Calculated properties

Task: estimate the PBEsol result for Na4HI3 (#221).
Answer: shear modulus (Hill average) 9.61 GPa, Young's modulus (Hill average) 24.26 GPa, highest zone-centre vibration of the computed cell 251.0 cm⁻¹, Poisson's ratio (Hill average) 0.262, longitudinal speed of sound in a polycrystal 3.035 km/s and transverse speed of sound in a polycrystal 1.723 km/s